First-principles data

compound, method, remark, result
Pa-3 PdSb2(100) on P6/mmm YSi2(10-10), r2SCAN+rVV10, -, work per unit area to separate the interface into two free surfaces 1.34 J m-2; d_min (film–substrate) 2.41 Å; contact potential difference Φ(film) − Φ(substrate) 0.165 eV
cubic Na(110)/orthorhombic TaIrTe4(001) interface, r2SCAN+rVV10, -, work per unit area to separate the interface into two free surfaces 0.729 J m-2; d_min (film–substrate) 3.10 Å; contact potential difference Φ(film) − Φ(substrate) -1.59 eV
cubic ScPtSb(110)/cubic CdTe(110) interface, r2SCAN+rVV10, -, work per unit area to separate the interface into two free surfaces 1.37 J m-2; d_min (film–substrate) 2.77 Å; interface dipole barrier 0.0904 eV
Fm-3m Pt(110) on Pnma MoGe2(001), r2SCAN+rVV10, -, work per unit area to separate the interface into two free surfaces 4.47 J m-2; d_min (film–substrate) 2.38 Å; contact potential difference Φ(film) − Φ(substrate) 1.16 eV
InSe(0001) (P6_3/mmc)/monoclinic As2Te3(100) interface, r2SCAN+rVV10, -, work per unit area to separate the interface into two free surfaces 0.180 J m-2; d_min (film–substrate) 3.54 Å; interface dipole barrier 0.0494 eV
tetragonal Ga2AsP(100) [zincblende (110)]/cubic ZnS(110) interface, r2SCAN+rVV10, -, work per unit area to separate the interface into two free surfaces 1.69 J m-2; d_min (film–substrate) 2.32 Å; interface dipole barrier -0.0171 eV
cubic YB6(110)/cubic PbTiO3(100) interface, r2SCAN+rVV10, this method failed a lab check: work of separation, work per unit area to separate the interface into two free surfaces 2.19 J m-2
"Fm-3m PbS(110) on F-43m NbRuSb(110), fit 3", r2SCAN+rVV10, -, work per unit area to separate the interface into two free surfaces 2.04 J m-2; d_min (film–substrate) 2.40 Å; interface dipole barrier -0.338 eV
orthorhombic W2C(101)/orthorhombic CaPtO3(010) interface, r2SCAN+rVV10, this method failed a lab check: work of separation, work per unit area to separate the interface into two free surfaces 5.36 J m-2
cubic NiSi2(111)/tetragonal InGaAs2(100) [zincblende (110)] interface, r2SCAN+rVV10, this method failed a lab check: work of separation, work per unit area to separate the interface into two free surfaces 1.10 J m-2
cubic Mo3Ga(110)/monoclinic MgWO4(010) interface, r2SCAN+rVV10, this method failed a lab check: work of separation, work per unit area to separate the interface into two free surfaces 1.48 J m-2
tetragonal TiSb2(112)/cubic Rh(111) interface, r2SCAN+rVV10, -, work per unit area to separate the interface into two free surfaces 3.29 J m-2; d_min (film–substrate) 2.55 Å; contact potential difference Φ(film) − Φ(substrate) -0.727 eV
Fm-3m Al(100) on P-3m1 Pr2O2Se(01-11), r2SCAN+rVV10, this method failed a lab check: work of separation, work per unit area to separate the interface into two free surfaces 0.888 J m-2
cubic K2SiF6(110)/SiC(110) (F-43m) interface, r2SCAN+rVV10, -, work per unit area to separate the interface into two free surfaces 0.388 J m-2; d_min (film–substrate) 1.79 Å; interface dipole barrier -1.88 eV
hexagonal MoS2(0001)/rhombohedral NaRhO2(0001) interface, r2SCAN+rVV10, -, work per unit area to separate the interface into two free surfaces 0.728 J m-2; d_min (film–substrate) 2.94 Å; interface dipole barrier 2.77 eV
R-3m KDyS2(10-14) on Fm-3m GeTe(100), r2SCAN+rVV10, -, work per unit area to separate the interface into two free surfaces 0.650 J m-2; d_min (film–substrate) 2.51 Å; interface dipole barrier -1.14 eV
orthorhombic Ir2Si(010)/cubic Bi2Ir2O7(110) interface, r2SCAN+rVV10, -, work per unit area to separate the interface into two free surfaces 2.23 J m-2; d_min (film–substrate) 1.68 Å; contact potential difference Φ(film) − Φ(substrate) 0.861 eV
tetragonal CdGeAs2(110)/InSe(0001) (P6_3/mmc) interface, r2SCAN+rVV10, -, work per unit area to separate the interface into two free surfaces 0.205 J m-2; d_min (film–substrate) 3.36 Å; interface dipole barrier 0.0193 eV
rhombohedral RbTbS2(10-14)/cubic Mg2Si(111) interface, r2SCAN+rVV10, -, work per unit area to separate the interface into two free surfaces 0.689 J m-2; d_min (film–substrate) 2.53 Å; interface dipole barrier -0.827 eV
tetragonal InGaAs2(100) [zincblende (110)]/monoclinic AlWO4(20-1) interface, r2SCAN+rVV10, -, work per unit area to separate the interface into two free surfaces 0.422 J m-2; d_min (film–substrate) 2.29 Å; interface dipole barrier -0.695 eV
rhombohedral La4Ti3O12(10-14)/orthorhombic Ta3N5(110) interface, r2SCAN+rVV10, -, work per unit area to separate the interface into two free surfaces 1.68 J m-2; d_min (film–substrate) 2.01 Å; interface dipole barrier -1.56 eV
rhombohedral RbLuS2(10-14)/hexagonal WSe2(0001) interface, r2SCAN+rVV10, -, work per unit area to separate the interface into two free surfaces 0.329 J m-2; d_min (film–substrate) 3.51 Å; interface dipole barrier -0.288 eV
"orthorhombic BaTiO3(100)/cubic CuBr(100) interface, coincidence cell 2", r2SCAN+rVV10, -, work per unit area to separate the interface into two free surfaces 0.792 J m-2; d_min (film–substrate) 1.88 Å; interface dipole barrier -0.127 eV
I4/mcm V5Si3(101) on I4/mcm Zr2Ni(110), r2SCAN+rVV10, -, work per unit area to separate the interface into two free surfaces 4.44 J m-2; d_min (film–substrate) 2.61 Å; contact potential difference Φ(film) − Φ(substrate) 0.842 eV